Calculated properties

Compound & Space group & System & Theory & Remark & Result & observed \\
\hline
Ag2Zn2TeO6 & C2/m, #12 & at 4 GPa & TPSSh & - & calculated E_g^dir 1.668 eV & - \\
Nb6ReAl & Pm-3, #200 & - & WC & - & D(E) averaged from about 0.2 eV below to about 0.2 eV above E_F 0.683 states/eV per atom & - \\
AsInO3 & Pna21 & - & DFT (PBEsol) & - & heat of formation -1.37 eV atom⁻¹ & - \\
TaPt & Cmcm, #63 & (010) biaxial strain, ε_∥ = +3%, ε_⊥ = 0 & PET-OMAD-S (machine-learned potential) & without LO-TO splitting & highest phonon wavenumber at q = 0 (without LO–TO splitting) 158 cm^-1 & - \\
In2GaAs2P & Cm, #8 & - & PET-OMAD-S (machine-learned potential) & - & compression modulus 60 GPa & - \\
CaAs2O6 & C2/m, #12 & - & DFT (PBEsol) & - & orientationally averaged effective hole mass (harmonic average) 2.205 m_0; arithmetic mean of the Voigt and Reuss shear moduli 22.20 GPa; aggregate Young's modulus Y (VRH) 52.07 GPa; Poisson's ratio (Voigt–Reuss–Hill average) 0.173 & - \\
Cu2POF5 & Imm2, #44 & - & PBEsol+D3(BJ) & - & effective mass of electrons 0.67 m_0 & - \\
HfMoGe & Pnma, #62 & (100) plane strained biaxially by +4.5% & HSE06 hybrid DFT & - & calculated bandgap 0.00 eV & - \\
Ag2MnSnS4 & I-42m, #121 & - & r2SCANh & - & net spin moment 0.00 Bohr magnetons per atom & - \\
TiRuCu2 & P4/mmm & - & MACE-MPA-0 (machine-learned potential) & - & arithmetic mean of the Voigt and Reuss shear moduli 49.90 GPa; aggregate Young's modulus Y (VRH) 137.8 GPa; elastic modulus C11 233.0 GPa; elastic modulus C12 217.2 GPa; elastic modulus C13 154.4 GPa; elastic modulus C33 224.9 GPa & - \\
ordered AlP0.75As0.25 & P-4m2, #115 & (001) plane strained biaxially by +1% & MACE-MPA-0 (machine-learned potential) & - & cell volume per atom 21.5 Å³ per atom & - \\
CaSnP2 & I-42d, #122 & - & HSE06 hybrid DFT & - & calculated E_g^dir 2.181 eV; orientationally averaged effective hole mass (harmonic average) 0.462 m_0 & - \\
cubic double perovskite strontium aluminum tantalate & - & +2.4% strain along [001], no Poisson relaxation & PET-OMat-S (machine-learned potential) & - & E_strained − E_unstrained 5.634 meV per atom; uniaxial tensile stress (negative in compression) 5.902 GPa & - \\
cubic boron arsenide & - & -2% [001] uniaxial strain & DFT (PBEsol) & - & average κ_L at room temperature 1197 W/(m K); κ_ph(300 K) perpendicular to the c axis 1213 W/(m K); c-axis κ_lat at room temperature 1167 W/(m K); average lattice thermal conductivity of the isotopically pure crystal at room temperature 1374 W/(m K) & unstrained BAs (F-43m): thermal conductivity 1000 W/(m K); unstrained BAs (zincblende, F-43m): thermal conductivity 1200 W/(m K) (single crystal, two-step CVT growth), thermal conductivity 11.4 W/(cm K), or 1140 W/(m K) \\
RhScAl2S6 & R-3 & - & PET-OMat-S (machine-learned potential) & - & cell volume per atom 18.9 Å³ per atom & - \\
InLaPt2Al2 & P-3m1, #164 & - & r2SCAN meta-GGA & - & cell volume per atom 20.2 Å³ per atom & - \\
ScCuAl2 & P4/mmm, #123 & - & HISS & - & Debye temperature (elastic) 523.5 K & - \\
Hf3TeSe5 & P31m & - & rVV10 & - & effective mass of electrons 0.44 m_0 & - \\
RbMoTeO6 & P312 & +1% uniaxial strain along [0001] & OFR2 & - & calculated bandgap 0.00 eV & - \\
PtPb2 & Fm-3m, #225 & - & PET-MAD-S 1.6 (machine-learned potential) & - & cell volume per atom 25.8 Å³ per atom & - \\
Au2AgSn2 & P3m1, #156 & - & r2SCAN meta-GGA & - & product of resistivity and electron mean free path along the c direction 15.93 10⁻¹⁶ Ω m² & - \\
Zn4LaCd & P4/mmm, #123 & - & OFR2 & - & D(E) averaged from about 0.2 eV below to about 0.2 eV above E_F 0.400 states/eV per atom & - \\
Ti4C3 & C2/m, #12 & - & DFT (PBEsol) & - & electrical resistivity at 300 K 24.8 μΩ-cm & - \\
tiemannite (mercuric selenide) & - & (110) plane strained biaxially by -2% & DFT (PBEsol) & - & lowest q = 0 optical phonon frequency ν_opt (minus sign if imaginary) 127.6 cm^-1 & - \\